Calculations on Y on a lattice site (Y_Pa) in tetragonal Pa (protactinium) in #139 (1 of 32 replaced) with r2SCAN yield a density of states within about 0.4 eV of the Fermi level of 2.035 states/eV per atom.

With r2SCAN, we obtain for tetragonal NiAuIn₄(101) in #123 (t_film = 11.0 Å) a surface energy of 0.85 J/m².